Calculated properties

Task: estimate the MS1 result for Ag2GeCdCl6 in R3.
Answer: effective mass of electrons 0.81 mₑ

Q: What does r2SCAN give for BaGaSb in P3m1 (remark: doubtful: the gap is so narrow that the bands may be inverted)?
A: The effective mass of electrons is 0.24 mₑ.

Q: What does N12 give for Cd4SSe2Te in I-42m?
A: The effective mass of electrons is 0.07 mₑ.

Q: What does HISS give for In6P4AsSb in P3m1?
A: The effective mass of electrons is 0.08 mₑ.

Task: estimate the r2SCAN result for Fr4Ag3AuS4 in C2/m.
Answer: effective mass of electrons 0.36 mₑ

Task: estimate the PBEsol result for KYRuH6 in F-43m.
Answer: effective mass of electrons 0.69 mₑ

Task: estimate the PBEsol+D3(BJ) result for Rb6Au4BrCl in I4/mmm.
Answer: effective mass of electrons 0.28 mₑ

Task: estimate the r2SCAN result for CoNi3F4Br4 in Cm (remark: not the ground state; doubtful).
Answer: effective mass of electrons 3.34 mₑ

Task: estimate the r²SCAN+D3(BJ) result for BiGaWO6 in P312.
Answer: effective mass of electrons 0.73 mₑ

Q: What does r2SCAN give for In3Ga2N5 in I-4m2?
A: The effective mass of electrons is 0.06 mₑ.

Task: estimate the PBEsol result for In3Ga2P5 in Imm2.
Answer: effective mass of electrons 0.07 mₑ

Q: What does MS0 give for Mg2HgZn3Te6 in P3m1?
A: The effective mass of electrons is 0.09 mₑ.

Task: estimate the PBEsol result for Ba4SeS2Te in Pmmm (remark: doubtful).
Answer: effective mass of electrons 0.38 mₑ

Task: estimate the r2SCAN result for YZrTaO6 in P42nm.
Answer: effective mass of electrons 1.65 mₑ

Task: estimate the MS0 result for Na2TaNbO6 in Imm2.
Answer: effective mass of electrons 0.48 mₑ

Q: What does HISS give for CdSnPAs in I212121?
A: The effective mass of electrons is 0.07 mₑ.

Task: estimate the r2SCAN result for Cs5CuSbAs in R3m.
Answer: effective mass of electrons 0.47 mₑ

Q: What does OFR2 give for RuP4 in C2221?
A: The effective mass of electrons is 0.34 mₑ.

Q: What does LAK give for B2NP in P-4m2?
A: The effective mass of electrons is 0.34 mₑ.

Q: What does MS1 give for SrZnSi2N4 in I-4?
A: The effective mass of electrons is 0.33 mₑ.

Task: estimate the r²SCAN+D3(BJ) result for Cs2K2BeAs2 in R-3m.
Answer: effective mass of electrons 0.30 mₑ

Task: estimate the vdW-DF3-opt1 result for Sc2AlGaN4 in R3m.
Answer: effective mass of electrons 0.38 mₑ

Q: What does PBEsol give for CdTlP3O6 in R3?
A: The effective mass of electrons is 0.87 mₑ.

Q: What does PBEsol give for MgZn4S4Se in R3m?
A: The effective mass of electrons is 0.17 mₑ.

Q: What does rVV10 give for Sb4S5 in P21 (remark: doubtful)?
A: The effective mass of electrons is 0.72 mₑ.

Task: estimate the HSE06 result for In2Al3As3P2 in R3m (remark: doubtful).
Answer: effective mass of electrons 0.34 mₑ

Task: estimate the r2SCAN result for Rb2CuAuC4 in Pmmm.
Answer: effective mass of electrons 0.37 mₑ

Task: estimate the PBEsol result for Sc2YAl2N5 in R-3m.
Answer: effective mass of electrons 0.30 mₑ

Q: What does vdW-DF-cx give for CdHgZn2Se4 in P-42m?
A: The effective mass of electrons is 0.04 mₑ.

Task: estimate the r2SCAN result for CaMg5P4 in P-3m1.
Answer: effective mass of electrons 0.45 mₑ

Task: estimate the HSE06 result for TiSiC2 in R3m.
Answer: effective mass of electrons 0.80 mₑ

Task: estimate the HSE06 result for PbSbO2F in P21/m.
Answer: effective mass of electrons 0.61 mₑ